We ran PET-OMAD-S (machine-learned potential) on TiWB2 [Pmc21] and found that its Hill-averaged shear modulus GH is 194.7 GPa, its Hill Young's modulus EH is 468.4 GPa, its VRH Poisson's ratio is 0.203, its longitudinal wave velocity of the polycrystalline aggregate is 7.100 km/s, its aggregate shear-wave velocity VS is 4.335 km/s and its Debye temperature from elastic wave velocities is 658.3 K. When Si3GeC2 [Cmc21] is calculated with PET-MAD-S 1.6 (machine-learned potential), the Hill-averaged shear modulus GH is 114.0 GPa, the Hill Young's modulus EH is 272.9 GPa, the maximum zone-centre vibrational frequency of the computational cell is 742.7 cm⁻¹, the mixing energy relative to SiC and SiGe in the P63mc structure is 308.0 meV atom⁻¹, the VRH Poisson's ratio is 0.198 and the HV (empirical estimate) is 17.21 GPa. We ran PET-OMAD-S+D3(BJ) (machine-learned potential) on Sr3AlGaAs4 [C2] and found that its Hill-averaged shear modulus GH is 28.98 GPa, its Hill Young's modulus EH is 72.89 GPa, its maximum zone-centre vibrational frequency of the computational cell is 340.6 cm⁻¹, its mixing energy relative to Sr3Ga2As4 and Sr3Al2As4 in the C2/c structure is -0.543 meV atom⁻¹, its VRH Poisson's ratio is 0.258 and its longitudinal wave velocity of the polycrystalline aggregate is 4.285 km/s. We ran MACE-MPA-0 (machine-learned potential) on AlInCu [Ima2] and found that its Hill-averaged shear modulus GH is 24.13 GPa, its Hill Young's modulus EH is 65.26 GPa, its maximum zone-centre vibrational frequency of the computational cell is 224.2 cm⁻¹, its mixing energy relative to Al2Cu and In2Cu in the I4/mcm structure is 66.94 meV atom⁻¹, its VRH Poisson's ratio is 0.352 and its longitudinal wave velocity of the polycrystalline aggregate is 4.037 km/s. We ran PET-OMat-S (machine-learned potential) on Sr3CaMgIn3 [R3m] and found that its Hill-averaged shear modulus GH is 13.01 GPa, its Hill Young's modulus EH is 33.68 GPa, its maximum zone-centre vibrational frequency of the computational cell is 162.1 cm⁻¹, its mixing energy relative to Sr4MgIn3 and Ca4MgIn3 in the R-3m structure is 8.385 meV atom⁻¹, its VRH Poisson's ratio is 0.294 and its longitudinal wave velocity of the polycrystalline aggregate is 3.256 km/s. When Pd6InSn [P-6m2] is calculated with MACE-MPA-0 (machine-learned potential), the Hill-averaged shear modulus GH is 42.50 GPa, the Hill Young's modulus EH is 115.5 GPa, the elastic stiffness constant C11 is 199.9 GPa, the elastic stiffness constant C12 is 110.0 GPa, the elastic stiffness constant C13 is 96.34 GPa and the elastic stiffness constant C33 is 222.0 GPa. We ran HSE06 hybrid DFT on Sr2SbBr [I41/amd] and found that its Hill-averaged shear modulus GH is 16.02 GPa, its Hill Young's modulus EH is 39.41 GPa, its elastic stiffness constant C11 is 71.19 GPa, its elastic stiffness constant C12 is 15.31 GPa, its elastic stiffness constant C13 is 10.84 GPa and its elastic stiffness constant C33 is 26.83 GPa. When Na3MoO3F3 [R3] is calculated with CHGNet 0.3.0 (machine-learned potential), the Hill-averaged shear modulus GH is 16.18 GPa, the Hill Young's modulus EH is 42.44 GPa, the elastic stiffness constant C11 is 62.13 GPa, the elastic stiffness constant C12 is 30.95 GPa, the elastic stiffness constant C13 is 25.11 GPa and the elastic stiffness constant C33 is 53.73 GPa. When Ti2AlO5 [Cmcm] is calculated with SevenNet-0 (machine-learned potential), the Hill-averaged shear modulus GH is 59.44 GPa, the Hill Young's modulus EH is 160.4 GPa, the VRH Poisson's ratio is 0.349, the longitudinal wave velocity of the polycrystalline aggregate is 8.247 km/s, the aggregate shear-wave velocity VS is 3.968 km/s and the Debye temperature from elastic wave velocities is 594.6 K. We ran MACE-MPA-0 (machine-learned potential) on ZrTi5Pt4Ni2 [Pm] and found that its Hill-averaged shear modulus GH is 36.61 GPa, its Hill Young's modulus EH is 101.6 GPa, its maximum zone-centre vibrational frequency of the computational cell is 235.4 cm⁻¹, its VRH Poisson's ratio is 0.387, its longitudinal wave velocity of the polycrystalline aggregate is 4.339 km/s and its aggregate shear-wave velocity VS is 1.860 km/s. When Sc5Au4In [P4/mmm] is calculated with PET-MAD-S 1.6 (machine-learned potential), the Hill-averaged shear modulus GH is 35.47 GPa, the Hill Young's modulus EH is 94.15 GPa, the elastic stiffness constant C11 is 125.5 GPa, the elastic stiffness constant C12 is 71.01 GPa, the elastic stiffness constant C13 is 76.80 GPa and the elastic stiffness constant C33 is 116.5 GPa. When LuYO4 [Cm] is calculated with MACE-MPA-0 (machine-learned potential), the Hill-averaged shear modulus GH is 59.75 GPa, the Hill Young's modulus EH is 159.4 GPa, the VRH Poisson's ratio is 0.334, the longitudinal wave velocity of the polycrystalline aggregate is 5.795 km/s, the aggregate shear-wave velocity VS is 2.896 km/s and the Debye temperature from elastic wave velocities is 414.2 K. We ran SevenNet-l3i5 (machine-learned potential) on Mg2Rh2Al [P4/mbm] and found that its Hill-averaged shear modulus GH is 35.10 GPa, its Hill Young's modulus EH is 95.76 GPa, its elastic stiffness constant C11 is 172.9 GPa, its elastic stiffness constant C12 is 126.7 GPa, its elastic stiffness constant C13 is 82.64 GPa and its elastic stiffness constant C33 is 146.5 GPa. We ran Stillinger-Weber (force field) on Cd2Zn3S2Se3 [R3m] and found that its Hill-averaged shear modulus GH is 34.27 GPa, its Hill Young's modulus EH is 87.86 GPa, its elastic stiffness constant C11 is 116.2 GPa, its elastic stiffness constant C12 is 44.68 GPa, its elastic stiffness constant C13 is 40.81 GPa and its elastic stiffness constant C33 is 119.8 GPa. We ran PET-OMat-S (machine-learned potential) on Sc2Pt4Zn3 [C2/m] and found that its Hill-averaged shear modulus GH is 47.90 GPa, its Hill Young's modulus EH is 129.2 GPa, its VRH Poisson's ratio is 0.348, its longitudinal wave velocity of the polycrystalline aggregate is 4.083 km/s, its aggregate shear-wave velocity VS is 1.970 km/s and its Debye temperature from elastic wave velocities is 261.9 K. We ran EAM (force field) on Pt4NiCu5 [C2/m] and found that its Hill-averaged shear modulus GH is 48.34 GPa, its Hill Young's modulus EH is 133.0 GPa, its VRH Poisson's ratio is 0.376, its longitudinal wave velocity of the polycrystalline aggregate is 3.948 km/s, its aggregate shear-wave velocity VS is 1.762 km/s and its Debye temperature from elastic wave velocities is 256.2 K. When BaZn2AlGa4 [Immm] is calculated with PET-MAD-S 1.6 (machine-learned potential), the Hill-averaged shear modulus GH is 27.93 GPa, the Hill Young's modulus EH is 71.61 GPa, the maximum zone-centre vibrational frequency of the computational cell is 317.6 cm⁻¹, the VRH Poisson's ratio is 0.282, the longitudinal wave velocity of the polycrystalline aggregate is 3.934 km/s and the aggregate shear-wave velocity VS is 2.169 km/s. We ran EAM (force field) on Pt2Au2Cu3 [P-1] and found that its Hill-averaged shear modulus GH is 35.88 GPa, its Hill Young's modulus EH is 100.1 GPa, its VRH Poisson's ratio is 0.395, its longitudinal wave velocity of the polycrystalline aggregate is 3.534 km/s, its aggregate shear-wave velocity VS is 1.471 km/s and its Debye temperature from elastic wave velocities is 205.8 K. We ran PET-OMAD-S (machine-learned potential) on Hf4GaAsN2 [P-6m2] and found that its Hill-averaged shear modulus GH is 91.50 GPa, its Hill Young's modulus EH is 230.5 GPa, its elastic stiffness constant C11 is 254.1 GPa, its elastic stiffness constant C12 is 92.11 GPa, its elastic stiffness constant C13 is 122.3 GPa and its elastic stiffness constant C33 is 260.8 GPa. When Au2In [I4/mcm] is calculated with PET-OMat-S (machine-learned potential), the Hill-averaged shear modulus GH is 22.62 GPa, the Hill Young's modulus EH is 61.81 GPa, the elastic stiffness constant C11 is 127.8 GPa, the elastic stiffness constant C12 is 77.47 GPa, the elastic stiffness constant C13 is 57.70 GPa and the elastic stiffness constant C33 is 81.75 GPa. We ran PET-OMat-S (machine-learned potential) on FeCo5Al4 [P4/mmm] and found that its Hill-averaged shear modulus GH is 99.34 GPa, its Hill Young's modulus EH is 250.0 GPa, its elastic stiffness constant C11 is 256.4 GPa, its elastic stiffness constant C12 is 129.8 GPa, its elastic stiffness constant C13 is 132.2 GPa and its elastic stiffness constant C33 is 251.5 GPa. We ran SevenNet-0 (machine-learned potential) on Ca2MgTeS2 [Immm] and found that its Hill-averaged shear modulus GH is 20.96 GPa, its Hill Young's modulus EH is 55.16 GPa, its maximum zone-centre vibrational frequency of the computational cell is 221.7 cm⁻¹, its VRH Poisson's ratio is 0.316, its longitudinal wave velocity of the polycrystalline aggregate is 4.807 km/s and its aggregate shear-wave velocity VS is 2.495 km/s. When Hf2FePtSb2 [I-42d] is calculated with PET-OMat-S (machine-learned potential), the Hill-averaged shear modulus GH is 69.77 GPa, the Hill Young's modulus EH is 179.1 GPa, the elastic stiffness constant C11 is 231.8 GPa, the elastic stiffness constant C12 is 95.18 GPa, the elastic stiffness constant C13 is 87.03 GPa and the elastic stiffness constant C33 is 240.4 GPa. When Hg2Zn3Te5 [I-4m2] is calculated with Stillinger-Weber (force field), the Hill-averaged shear modulus GH is 17.49 GPa, the Hill Young's modulus EH is 46.79 GPa, the elastic stiffness constant C11 is 76.93 GPa, the elastic stiffness constant C12 is 31.03 GPa, the elastic stiffness constant C13 is 37.79 GPa and the elastic stiffness constant C33 is 65.37 GPa. We ran MACE-MPA-0 (machine-learned potential) on Mn5Al [Cmmm] and found that its Hill-averaged shear modulus GH is 68.80 GPa, its Hill Young's modulus EH is 178.3 GPa, its VRH Poisson's ratio is 0.296, its longitudinal wave velocity of the polycrystalline aggregate is 5.693 km/s, its aggregate shear-wave velocity VS is 3.065 km/s and its Debye temperature from elastic wave velocities is 452.6 K. When Mg3ZnIn4As4Se4 [R3m] is calculated with PET-OMat-S (machine-learned potential), the Hill-averaged shear modulus GH is 21.35 GPa, the Hill Young's modulus EH is 55.56 GPa, the elastic stiffness constant C11 is 82.58 GPa, the elastic stiffness constant C12 is 33.58 GPa, the elastic stiffness constant C13 is 26.62 GPa and the elastic stiffness constant C33 is 80.63 GPa. When MgCu2TiS4 [I-4] is calculated with r2SCAN meta-GGA, the Hill-averaged shear modulus GH is 21.51 GPa, the Hill Young's modulus EH is 59.03 GPa, the elastic stiffness constant C11 is 96.81 GPa, the elastic stiffness constant C12 is 64.78 GPa, the elastic stiffness constant C13 is 68.51 GPa and the elastic stiffness constant C33 is 97.05 GPa. When CdHg11S12 [Pm] is calculated with Stillinger-Weber (force field), the Hill-averaged shear modulus GH is 25.46 GPa, the Hill Young's modulus EH is 67.89 GPa, the maximum zone-centre vibrational frequency of the computational cell is 359.0 cm⁻¹, the mixing energy relative to CdS and HgS in the R3m structure is -0.004 meV atom⁻¹, the VRH Poisson's ratio is 0.333 and the longitudinal wave velocity of the polycrystalline aggregate is 3.697 km/s. When BiSbSSeTe [Pm] is calculated with PET-OMat-S+D3(BJ) (machine-learned potential), the Hill-averaged shear modulus GH is 17.25 GPa, the Hill Young's modulus EH is 43.96 GPa, the maximum zone-centre vibrational frequency of the computational cell is 237.6 cm⁻¹, the mixing energy relative to Sb2SSeTe and Bi2SSeTe in the Pm structure is 0.452 meV atom⁻¹ and the VRH Poisson's ratio is 0.275. When Y6Ni6Al2Ga [Immm] is calculated with PET-OMat-S (machine-learned potential), the Hill-averaged shear modulus GH is 31.93 GPa, the Hill Young's modulus EH is 85.56 GPa, the maximum zone-centre vibrational frequency of the computational cell is 302.2 cm⁻¹, the mixing energy relative to Y2Ni2Ga and Y2Ni2Al in the Immm structure is -0.246 meV atom⁻¹, the VRH Poisson's ratio is 0.340 and the longitudinal wave velocity of the polycrystalline aggregate is 4.703 km/s. When ZrMnZn4 [F-43m] is calculated with PET-OMat-S (machine-learned potential), the Hill-averaged shear modulus GH is 47.49 GPa, the Hill Young's modulus EH is 119.2 GPa, the elastic stiffness constant C11 is 137.2 GPa, the elastic stiffness constant C12 is 53.33 GPa, the elastic stiffness constant C44 is 51.60 GPa and the VRH Poisson's ratio is 0.256. When CsClF6 [R-3] is calculated with DFT (PBEsol), the Hill-averaged shear modulus GH is 4.99 GPa, the Hill Young's modulus EH is 12.87 GPa, the elastic stiffness constant C11 is 17.57 GPa, the elastic stiffness constant C12 is 5.21 GPa and the elastic stiffness constant C13 is 4.74 GPa.